First-principles data

## TaS2Br [Cmcm]
HSE results
calculated least direct gap: 1.12 eV
calculated band gap with spin-orbit coupling: 1.12 eV
calculated least direct gap with spin-orbit coupling: 1.12 eV

## CsMn2SbCl8 [R32]
HSE results
calculated band gap: 3.73 eV